compound	space group	case	functional	calculated electronic band gap [eV]
rhombohedral KN₃	R3̄m, rhombohedral	-	DFT-PBEsol	4.4
tetragonal U₂W (100) surface	I4/mmm, tetragonal	8.5 Å film	HSE12s	0.0
hexagonal NiO₂	P6₃mc, hexagonal	two-dimensional structure, 1 layer	rev-vdW-DF2	1.4
cubic MnRu₂As (110) surface	Fm3̄m, cubic	6.3 Å film	DFT-r2SCAN	0.0